Compound & Space group & System & Method & Remark & Result & measured \\
\hline
trigonal CuSiF$_6$ & P$\bar{3}$1c, no. 163 & - & r2SCAN & - & density 4.073 g/cm³; mean distance to the nearest neighbour 1.737 Å; lattice constant a 4.701 Å; lattice constant c 8.762 Å; mean distance from the Si site to its 6 nearest neighbours 1.696 Å & - \\
orthorhombic MnFeCo$_2$Si$_2$ & Pmc2$_1$, no. 26 & - & PBEsol & - & density 7.057 g/cm³; mean distance to the nearest neighbour 2.284 Å; lattice constant a 3.576 Å; lattice constant b 6.748 Å; lattice constant c 5.555 Å; mean distance from the Si site to its 9 nearest neighbours 2.358 Å & - \\
cubic Au$_3$PS$_4$ & P$\bar{4}$3m, no. 215 & - & PBEsol & - & density 7.590 g/cm³; mean distance to the nearest neighbour 2.244 Å; lattice constant a 5.475 Å; mean distance from the Au site to its 4 nearest neighbours 2.471 Å & - \\
monoclinic NiGeF$_4$ & C2/c, no. 15 & - & PBEsol & - & density 4.599 g/cm³; mean distance to the nearest neighbour 2.025 Å; lattice constant a 6.901 Å; lattice constant b 10.85 Å; lattice constant c 5.009 Å; β of the conventional cell 127.0 ° & - \\
tetragonal Mn$_8$FeCoZn$_2$ & I4/mmm, no. 139 & - & PBEsol & not the ground state; doubtful & density 8.584 g/cm³; mean distance to the nearest neighbour 2.448 Å; lattice constant a 3.543 Å; lattice constant c 21.11 Å; mean distance from the Mn site to its first shell of neighbours 2.525 Å & - \\
tetragonal Ta$_3$Mo$_4$ & I4/mmm, no. 139 & - & r2SCAN & - & density 13.33 g/cm³; mean distance to the nearest neighbour 2.753 Å; lattice constant a 3.203 Å; lattice constant c 22.50 Å; mean distance from the Mo site to its first shell of neighbours 2.889 Å & - \\
cubic ZnAg$_7$ & Fm$\bar{3}$m, no. 225 & - & PBEsol & - & density 10.43 g/cm³; mean distance to the nearest neighbour 2.848 Å; lattice constant a 8.055 Å; mean distance from the Ag site to its 12 nearest neighbours 2.848 Å & - \\
Mo2CrPdN & P4/mmm & - & PBEsol & - & density 9.619 g/cm³; mean distance to the nearest neighbour 2.134 Å; lattice constant a 4.052 Å; lattice constant c 3.831 Å; mean distance from the Pd site to its 12 nearest neighbours 2.814 Å & - \\
Pd6AlPb & Amm2 & - & r2SCAN & - & density 11.52 g/cm³; mean distance to the nearest neighbour 2.727 Å; lattice constant a 7.858 Å; lattice constant b 5.652 Å; lattice constant c 16.99 Å; mean distance from the Pb site to its 12 nearest neighbours 2.862 Å & - \\
monoclinic Ba$_3$Cu$_6$SiGe$_2$ & C2/m, no. 12 & C2/m ordering, 56% unlike pairs & r2SCAN & - & density 6.142 g/cm³; mean distance to the nearest neighbour 2.619 Å; lattice constant a 11.54 Å; lattice constant b 12.71 Å; lattice constant c 7.288 Å; β of the conventional cell 102.2 ° & - \\
monoclinic IrRu$_4$Ni$_3$ & P2/m, no. 10 & - & r2SCAN & - & density 12.68 g/cm³; mean distance to the nearest neighbour 2.585 Å; lattice constant a 4.488 Å; lattice constant b 2.638 Å; lattice constant c 8.663 Å; β of the conventional cell 99.30 ° & - \\
tetragonal Ni$_2$AgCu$_2$ & I4mm, no. 107 & - & PBEsol & - & density 9.727 g/cm³; mean distance to the nearest neighbour 2.476 Å; lattice constant a 2.620 Å; lattice constant c 17.52 Å; mean distance from the Ni site to its 12 nearest neighbours 2.533 Å & - \\
monoclinic Cs$_2$Li$_4$Ac$_2$BiSb$_3$ & Cm, no. 8 & - & HSE06 & - & density 5.364 g/cm³; mean distance to the nearest neighbour 3.098 Å; lattice constant a 21.67 Å; lattice constant b 4.866 Å; lattice constant c 8.424 Å; β of the conventional cell 112.9 ° & - \\
tetragonal Al$_5$PtPd$_2$ & I4/mmm, no. 139 & - & r2SCAN & - & density 7.754 g/cm³; mean distance to the nearest neighbour 2.606 Å; lattice constant a 3.946 Å; lattice constant c 14.93 Å; mean distance from the Pd site to its 12 nearest neighbours 2.725 Å & - \\
triclinic C$_{18}$H$_{14}$O$_2$Se$_2$ & P$\bar{1}$, no. 2 & - & r²SCAN+D3(BJ) & - & density 1.826 g/cm³; mean distance to the nearest neighbour 1.174 Å; lattice constant a 3.859 Å; lattice constant b 10.05 Å; lattice constant c 10.78 Å; mean distance from the Se site to its 2 nearest neighbours 1.874 Å & - \\
orthorhombic AuCuS & Cmcm, no. 63 & - & PBEsol & - & density 9.059 g/cm³; mean distance to the nearest neighbour 2.293 Å; lattice constant a 3.880 Å; lattice constant b 6.980 Å; lattice constant c 7.921 Å; mean distance from the Au site to its 2 nearest neighbours 2.337 Å & - \\
tetragonal K$_3$TaSe$_4$ & I$\bar{4}$2m, no. 121 & - & PBEsol & - & density 3.137 g/cm³; mean distance to the nearest neighbour 2.706 Å; lattice constant a 7.012 Å; lattice constant c 13.23 Å; mean distance from the K site to its 4 nearest neighbours 3.222 Å & - \\
Cu2CoSe3 & Pmmn & - & r2SCAN & - & density 6.707 g/cm³; mean distance to the nearest neighbour 2.414 Å; lattice constant a 5.081 Å; lattice constant b 11.45 Å; lattice constant c 3.599 Å; mean distance from the Se site to its 4 nearest neighbours 2.462 Å & - \\
monoclinic HfNbSi$_4$C$_6$ & Cm, no. 8 & - & r2SCAN & - & density 5.356 g/cm³; mean distance to the nearest neighbour 1.926 Å; lattice constant a 5.547 Å; lattice constant b 9.793 Å; lattice constant c 5.540 Å; β of the conventional cell 110.1 ° & - \\
hexagonal Zr$_2$NiBiP & P6$_3$/mmc, no. 194 & - & r2SCAN & - & density 8.386 g/cm³; mean distance to the nearest neighbour 2.602 Å; lattice constant a 3.818 Å; lattice constant c 15.10 Å; mean distance from the Bi site to its 6 nearest neighbours 3.013 Å & - \\
cubic SnO$_2$ & Fd$\bar{3}$m, no. 227 & - & r2SCAN & - & density 5.597 g/cm³; mean distance to the nearest neighbour 2.100 Å; lattice constant a 8.944 Å; mean distance from the O site to its 3 nearest neighbours 2.100 Å & SnO2 (cassiterite, P42/mnm): density = 7 g/cm³ (synthetic) \\
NaSbTe2 & C2/c & - & PBEsol & - & density 5.389 g/cm³; mean distance to the nearest neighbour 2.938 Å; lattice constant a 8.641 Å; lattice constant b 8.882 Å; lattice constant c 7.674 Å; β of the conventional cell 123.2 ° & NaSbTe2 (cubic, Fm-3m): density = 5.24 g/cm³ (calculated from lattice parameters; quenched, metastable) \\
orthorhombic Pb$_3$ZnSe$_2$Te$_2$ & Pmm2, no. 25 & - & r2SCAN & doubtful: two programs disagree under PBEsol & density 7.327 g/cm³ & - \\
LaRuIrAsP & C222 & - & r2SCAN & - & density 9.516 g/cm³; mean distance to the nearest neighbour 2.532 Å; lattice constant a 5.700 Å; lattice constant b 11.54 Å; lattice constant c 5.710 Å & - \\